First-principles data

| crystal | space group | system | method | remark | result |
|---|---|---|---|---|---|
| the reaction Ni(CH2CHCH2)(Cp)* → Ni(cyclo[CCHCHCHCH])(CH2CHCH2)* + H* on Ni-terminated δ-Ni2Si(100) (axes b < a < c) precovered with 5.7 CH3 per nm² | - | 1.05 nm² cell | r²SCAN+rVV10//rev-vdW-DF2 | the same calculation in rev-vdW-DF2 missed its lab check on clean surfaces' barriers; the layer rearranges into a higher form than its reference, and a lower one may exist; the barrier may be too low, as DFT didn't follow the whole path; it binds differently on the clean surface | transition-state destabilisation relative to the clean surface, both energies referenced to the gas (positive = less stable) 1.96 eV |
| o-Hf0.5Zr0.5O2(100) on a-SiO2 | - | O atom (bonded to 2 Si at 1.69 to 1.74 Å, 1 Hf at 2.58 Å and 1 Zr at 2.61 Å; 3.3 Å from the defect's centre; 0.3 Å into the amorphous SiO2 from the interface) at an O vacancy with added Cl (charge +3; 0.5 Å into the amorphous SiO2 from the interface) in a stack | r²SCAN ΔSCF on HSE06 geometries | atoms' shifts narrowly missed their lab check; one small model of the interface; the alloy is an ordered stand-in | defect-induced shift in the O 1s binding energy of the same atom 0.58 eV |
| polar orthorhombic (Pca21) ZrO2 with Ba on 6.25% of the cation sites and Ta on 12.5% of the cation sites | - | stress-free, one quasi-random Zr26Ta4Ba2O64 cell, uniform polarization reversal through the tetragonal structure | PBEsol | not checked against measurements | polarisation switching barrier 29.0 meV per formula unit; energy of the switched state relative to the initial state, with the dopant sites unchanged -13.5 meV per formula unit; spontaneous polarization Ps (half the switched charge along c) 53.4 μC cm⁻² |
| gas-phase dissociative ionization e⁻ + LaCl2(OSiMe3) → LaCl2⁺ + OSiMe3 + 2 e⁻ | - | - | B2GP-PLYP-D3(BJ)//ωB97X-D3(BJ) | not checked against measurements | thermodynamic energy threshold E_thr at 0 K 11.74 eV |
| atomic I adsorbed on Co/Si-terminated CoSi(100) precovered with 6.0 I per nm² | - | 1.17 nm² cell | optB88-vdW//rev-vdW-DF2 | the same calculation in rev-vdW-DF2 missed its lab check on clean surfaces | energy of adsorption (negative = exothermic) -1.39 eV; change in adsorption energy relative to the clean surface (positive = weaker binding) 1.30 eV |
| N on Si's site with added H near the interface of nitrided SiO2 on 4H-SiC(11-20) | - | 2.3 Å into the 4H-SiC from interface 1 | r2SCAN | one site in one model; a metastable level in HSE06; the passivant doesn't stay bonded at the defect; includes a wider rearrangement of the stack; its depth differs with its charge; the same calculation in HSE06 missed its lab check | +2/+1 trap level above the valence band edge of 4H-SiC 0.91 eV; +1/0 trap level above the valence band edge of 4H-SiC 0.27 eV |
| the gas-phase reaction Ru(C2H5)Cp(CO)2 + C6H5OH → Ru(OC6H5)Cp(CO)2 + C2H6 | - | second reactant: a molecular model of a phenolic hydroxyl; surface modeled: an oxidised carbon mask, or a resist | ωB97X-D3(BJ) | - | TS entropy at 298 K and 1 bar relative to separated reactants (singlet pathway, step 1 of 2) -185.9 J/(mol K); ΔE_ZPE (separated reactants → transition state of singlet step 1 of 2) -11.4 kJ mol⁻¹ |
| germanium(II) telluride | R3m | polar rhombohedral, (01-1-1) plane sheared in the [10-11] direction, all other stresses relaxed to zero | RPBE | not checked against measurements; the functionals may not fail in the same way; the crystal gives way abruptly | engineering shear strain γm corresponding to the stress maximum 4.8 % |
| reaction Ti(N(CH3)2)3Cp(g) + 5/2 SiH2Cl2(g) → TiSi2(s) + CpH(g) + 3 CH3NCH2(g) + 1/2 SiCl2(g) + 3/2 H2(g) + 4 HCl(g) | - | - | r²SCAN+rVV10//rev-vdW-DF2 | this method missed its lab check, putting depositions too far uphill | reaction energy without zero-point or thermal corrections 8.73 eV; Gibbs reaction energy at 200 °C, all gases at 1 bar each 3.79 eV; Gibbs reaction energy at 300 °C, all gases at 1 bar each 2.89 eV; Gibbs reaction energy at 400 °C, all gases at 1 bar each 1.98 eV |
| otherwise Cl-covered Si(001)-2×1 | - | reaction B(CH3)3(g) → B(CH3)2* + CH3* (dissociative adsorption) at the two atoms of one dimer (bare Si and bare Si), 2.36 nm² cell | RPBE//r²SCAN+rVV10 | not checked against measurements | initial-state adsorption energy ΔE_ads (negative if energetically favourable) 0.37 eV; E(product) − E(separated reactants) -1.05 eV |
| amorphous In-Ga-Zn oxide (In:Ga:Zn = 2:1:3) | - | O atom (bonded to 3 In and 1 Zn; 3.27 Å from the defect) at interstitial H (charge +1; as a hydroxyl; nearest metals In at 2.6 Å, Ga at 2.6 Å, In at 2.7 Å, In at 3.1 Å and In at 3.2 Å) | r2SCAN | such values missed their lab check; a learned potential made the glass; includes a lasting rearrangement of the glass | ¹⁷O quadrupole coupling constant (C_Q) 1.88 MHz; η (EFG) 0.48 |
| otherwise clean Ge0.875Sn0.125(001)-(2×1) coherently strained to Ge (−1.9% strain) | - | reaction Cl* + H* → HCl(g) (recombinative desorption) at neighbouring atoms of two dimers in one row (Ge-Cl and Ge-H), in-plane supercell area 2.56 nm² | r²SCAN+rVV10 | one random arrangement of the alloy; the saddle may be that of another motion | E_ZPE(TS) − E_ZPE(initial state) -0.03 eV |
| complexation of aqueous [Ge(OH)4] by C9H7NO to form [Ge(C9H6NO)(OH)3] with loss of H2O | - | ligand, in any protonation state: 8-hydroxyquinolinate | r²SCAN-D4/SMD//B3LYP-D4 with no outer waters | not checked against measurements, and ωB97M-V/SMD's mean absolute error on binding constants is 9.3 log units | log K value for the reaction at 25 °C 2.2 |
| interstitial C near the interface of amorphous Al2O3 on amorphous InGa3Zn2O8 | - | 0.8 Å into the amorphous InGa3Zn2O8 from interface 2, bonded to 1 Ga + 2 O at charge +2, bonded to 1 Ga + 1 In + 1 O at charge 0 | HISS | one site in one model; one charge is only metastable; the glass itself may hold the carrier; includes a wider rearrangement of the stack; the same calculation in HSE06 missed its lab check | thermodynamic charge-state transition energy (+2/+1) measured from the valence band top of amorphous InGa3Zn2O8 4.72 eV; thermodynamic charge-state transition energy (+2/0) measured from the valence band top of amorphous InGa3Zn2O8 4.14 eV |
| a free-standing (111) film of 6 cation layers cut from cubic (fluorite, Fm-3m) CeO2 | - | 1×2 cell, bare | r²SCAN+rVV10 | not checked against measurements | avg. bond length of surface O (CN = 3) 2.34 Å; average Bader charge of 3-fold coordinated surface O -1.19 e; avg. bond length of surface O (CN = 4) 2.34 Å; average Bader charge of 4-fold coordinated surface O -1.18 e |
| atomic H on mixed-terminated (Al/Rh) RhAl(110) precovered with 4.9 AlCl species per nm² | - | slab cell with a surface area of 1.01 nm² | rev-vdW-DF2 | - | total net Bader charge summed over the adsorbate atoms -0.32 e; work function change upon adsorption, ΔΦ -0.07 eV; upper end of the adsorbate's harmonic vibrational spectrum 1076 cm⁻¹ |
| 4H-SiC | P63mc | B on C's site next to a vacancy of C, on the quasi-cubic site of C and the quasi-cubic site of C, net spin 0 μB at charge +1 and 1 μB at charge 0 | HSE06 | - | generalized coordinate change ΔQ, charge states +1/0 1.80 amu^½ Å; max. atomic displacement, +1/0 0.17 Å |
| α-cristobalite SiO2(101) with 4.9 single silanols per nm² | - | band of the antisymmetric deformation of CH3 bonded to N (the higher in wavenumber of 2 such; one mode per cell) at the reacting site before the step O-Hf(NEtMe)(OH)2* + H2O → O-Hf(OH)3* + HNEtMe (earlier: Hf(NEtMe)4 binds at O-H and loses NEtMe as HNEtMe, then H2O replaces the grafted group's NEtMe with OH, releasing HNEtMe (twice)), 1.6 nm² cell | r²SCAN+rVV10 | such values missed their lab check in r2SCAN+rVV10 | harm. freq. 1500 cm⁻¹; harmonic frequency ω of the deuterated analog (D for H) 1076 cm⁻¹ |
| hydrogen interstitial in the subsurface region of Mo(100) | - | 1.3 × 10¹⁴ H atoms/cm², most stable position in the 2.15–4.3 Å depth range | BEEF-vdW on rescaled rev-vdW-DF2 geometries | - | dissolution energy of hydrogen (reference: 0.5 H2 gas, negative means exothermic) 0.63 eV |
| the gas-phase dissociation Zr(NCO)(NMe2)3⁺ → Zr(NMe2)3 + NCO⁺ | - | - | ωB97M-V//ωB97X-D3(BJ) | not checked against measurements | 0 K dissociation energy 9.78 eV |
| O interstitial near where Al2O3 meets the (0001) face of GaN | - | GaN(000-1) N-face/amorphous Al2O3, interface 2, 2.9 Å into the Al2O3, bonds to 2 Al + 1 O (q = 0), to 4 Al (q = -2) | TASK | one site in one model; its depth differs with its charge; the same calculation in HSE06 missed its lab check | 0/-2 trap level above the GaN valence band edge 0.09 eV |
| additional cobalt atom in the amorphous GeO2 matrix | - | q = 0, average of the lowest-energy sites of the cells | PBEsol on r²SCAN geometries | not checked against measurements; a learned potential made the glass | incorporation energy with respect to bulk Co 1.67 eV; solution energy relative to a free Co atom -4.15 eV |
| rhombohedral lanthanum aluminium oxide | - | complex of Hf incorporated on the Al sublattice and an interstitial H atom (Hf_{Al}–H_{i}), charge +1, C1 symmetry, local vibrational mode: the 2nd highest of 4, mainly a stretch of Hf-H | PBEsol at r²SCAN's lattice | may depend on the cell's size and k-points | harm. freq. 990 cm⁻¹ |
| amorphous ternary oxide containing gallium and zinc in a mole ratio of 2 to 1 | - | O atom (neighbours Ga at 1.85 Å (which has 4 O), Zn at 1.94 Å (4 O), Zn at 2.09 Å (4 O), Zn at 2.14 Å (2 O); 2.93 Å from the defect) at an O vacancy (charge 0; the missing O was bonded to 1 Ga and 2 Zn; nearest metals Zn at 1.3 Å, Ga at 1.8 Å, Zn at 2.8 Å, Ga at 3.0 Å and Zn at 3.1 Å) | r²SCAN with a full core hole | such values missed their lab check; a learned potential made the glass; includes a lasting rearrangement of the glass | O K-edge NEXAFS onset shift referenced to the same atom without the defect 0.05 eV; shift of the intensity-weighted mean energy of the O K-edge absorption vs. the same atom with the defect absent -0.24 eV |